DFT results

Formula  System  Method  Remark  Result
non-crystalline In–Ga–Zn oxide with [In]:[Ga]:[Zn] = 2:2:1  O atom (neighbours In at 2.09 Å (which has 5 O), In at 2.10 Å (6 O), In at 2.10 Å (3 O); 3.03 Å from the defect) at interstitial H (charge -1; as H on metal; nearest metals In at 1.7 Å, In at 3.1 Å, In at 3.2 Å, Ga at 3.4 Å and Ga at 3.5 Å)  LAK on r2SCAN geometries  such values missed their lab check; a learned potential made the glass; usually not the lowest form at this charge; includes a lasting rearrangement of the glass  ¹⁷O quadrupolar coupling constant C_Q 3.98 MHz; quadrupolar asymmetry parameter ηQ 0.72
amorphous InGaZnO4 generated with a cooling rate of 270 K/ps  O atom (bonded to 1 In, 1 Ga and 2 Zn at 1.84 to 2.17 Å), quenched, defect-free, sample ID 2  r2SCAN meta-GGA  such values missed their lab check; a learned potential made the glass  ¹⁷O quadrupolar coupling constant C_Q -2.36 MHz; quadrupolar asymmetry parameter ηQ 0.19
non-crystalline In–Ga–Zn oxide with [In]:[Ga]:[Zn] = 2:1:1  O atom (bonded to 2 In and 2 Zn; 3.90 Å from the defect) at an O vacancy holding two H (charge 0; as two H on metals; the missing O was bonded to 1 In, 1 Ga and 1 Zn; nearest metals Zn at 1.5 Å, Ga at 2.0 Å, In at 2.2 Å, Ga at 2.8 Å and Zn at 3.7 Å)  r2SCAN meta-GGA  such values missed their lab check; a learned potential made the glass; the sign means little, as η is near 1  ¹⁷O quadrupolar coupling constant C_Q -1.86 MHz; quadrupolar asymmetry parameter ηQ 1
amorphous In-Ga-Zn oxide (In:Ga:Zn = 1:3:2)  O atom (bonded to 1 Ga and 2 Zn; 3.91 Å from the defect) at interstitial H (charge +1; as a hydroxyl; nearest metals Ga at 2.3 Å, Zn at 2.4 Å, Zn at 2.7 Å, Zn at 2.7 Å and Ga at 3.2 Å)  LAK on r2SCAN geometries  such values missed their lab check; a learned potential made the glass  ¹⁷O quadrupolar coupling constant C_Q 5.70 MHz
non-crystalline In–Ga–Zn oxide with [In]:[Ga]:[Zn] = 3:2:1  O atom (bonded to 2 Ga and 1 Zn; 2.88 Å from the defect) at an O vacancy holding one H (charge -1; as H on metal; the missing O was bonded to 3 In and 1 Ga; nearest metals Ga at 2.0 Å, In at 2.3 Å, In at 2.3 Å, In at 2.8 Å and Zn at 3.5 Å)  HSE06 on r2SCAN geometries  such values missed their lab check; a learned potential made the glass; it may ionize in a larger cell; metals trap two of the electrons, and in HSE06 such forms are almost never as stable as charge +1; includes a lasting rearrangement of the glass; the sign means little, as η is near 1  ¹⁷O quadrupolar coupling constant C_Q 3.68 MHz
amorphous In-Ga-Zn oxide (In:Ga:Zn = 1:1:2)  O atom (bonded to 1 In and 3 Zn; 3.42 Å from the defect) at an O vacancy holding one H (charge +1; as H on metal; the missing O was bonded to 1 In, 1 Ga and 2 Zn; nearest metals In at 2.0 Å, Zn at 2.3 Å, Zn at 2.4 Å, Ga at 2.7 Å and Zn at 3.5 Å)  LAK on r2SCAN geometries  such values missed their lab check; a learned potential made the glass; includes a lasting rearrangement of the glass  ¹⁷O quadrupolar coupling constant C_Q -3.04 MHz
amorphous ternary oxide containing gallium and zinc in a mole ratio of 1 to 1  O atom (bonded to 2 Ga and 2 Zn; to 2 Ga and 1 Zn without the defect; 2.69 Å from the defect) at an O vacancy (charge +2; the missing O was bonded to 1 Ga and 3 Zn; nearest metals Zn at 2.0 Å, Zn at 2.3 Å, Zn at 2.5 Å, Ga at 3.2 Å and Ga at 3.2 Å)  r2SCAN meta-GGA  such values missed their lab check; a learned potential made the glass; includes a lasting rearrangement of the glass  ¹⁷O quadrupolar coupling constant C_Q 2.90 MHz; quadrupolar asymmetry parameter ηQ 0.32
non-crystalline In–Ga–Zn oxide with [In]:[Ga]:[Zn] = 4:2:3  O atom (bonded to 2 Ga and 1 Zn at 1.82 to 1.96 Å), quenched, defect-free, sample ID 4  HSE06 on r2SCAN geometries  such values missed their lab check; a learned potential made the glass  ¹⁷O quadrupolar coupling constant C_Q 5.05 MHz
amorphous In-Ga-Zn oxide (In:Ga:Zn = 5:1:6)  O atom (bonded to 1 In and 3 Zn at 1.98 to 2.12 Å), defect-free, quenched sample 4  HSE06 on r2SCAN geometries  such values missed their lab check; a learned potential made the glass  ¹⁷O quadrupolar coupling constant C_Q 3.00 MHz
non-crystalline In–Ga–Zn oxide with [In]:[Ga]:[Zn] = 3:1:2  O atom (bonded to 3 In and 1 Zn at 2.04 to 2.41 Å), quenched, defect-free, sample ID 4  HSE06 on r2SCAN geometries  such values missed their lab check; a learned potential made the glass  ¹⁷O quadrupolar coupling constant C_Q 3.40 MHz
non-crystalline In–Ga–Zn oxide with [In]:[Ga]:[Zn] = 1:1:4  O atom (bonded to 1 In and 3 Zn; 2.99 Å from the defect) at an O vacancy (charge 0; the missing O was bonded to 4 Zn; nearest metals Zn at 1.5 Å, Zn at 1.8 Å, Zn at 1.9 Å, Zn at 3.2 Å and Zn at 3.3 Å)  LAK on r2SCAN geometries  such values missed their lab check; a learned potential made the glass  ¹⁷O quadrupolar coupling constant C_Q 3.83 MHz
non-crystalline In–Ga–Zn oxide with [In]:[Ga]:[Zn] = 1:2:1  O atom (bonded to 2 Ga and 1 Zn; 3.21 Å from the defect) at interstitial H (charge -1; as H on metal; nearest metals Zn at 1.6 Å, In at 1.9 Å, Ga at 2.8 Å, In at 2.9 Å and In at 2.9 Å)  LAK on r2SCAN geometries  such values missed their lab check; a learned potential made the glass; usually not the lowest form at this charge  ¹⁷O quadrupolar coupling constant C_Q 4.89 MHz